Crystal, Space group, Method, Result
CsRbGeTe3, C2/m, r2SCAN+rVV10, theoretical E_g (direct) 0.88 eV; bandgap calculated with spin–orbit coupling (SOC) 0.67 eV
C11H19NO5, P21, r2SCAN+rVV10, theoretical E_g (direct) 5.16 eV
Fr2TaI6, I4/mmm, HSE, theoretical E_g (direct) 0.85 eV
PbMgCo2F8, P2/m, HSE, theoretical E_g (direct) 4.93 eV; bandgap calculated with spin–orbit coupling (SOC) 4.91 eV